{"compound": "GeSb2Te4", "space_group": "R3m", "system": "sheet, 1 layer", "method": "rev-vdW-DF2", "remark": "doubtful", "valence band maximum below the vacuum level [eV]": 5.3}